## θ-TaN(0001)-Ta termination, clean, etch step CHF3(g) → CF (on 3 Ta) + F (on 1 Ta) + F (on 3 Ta) + H (on 1 Ta), where that H hasn't left its own atom, but only leans on the surface (CHF3 breaking its C-F bond), 0.89 nm² cell
r2SCAN+rVV10 results
remark: not checked against measurements; a structure isn't fully relaxed; its electronic state is in doubt; the surface is metastable, as it has a lower form
transition-state energy (relative to the separated reactants): 0.39 eV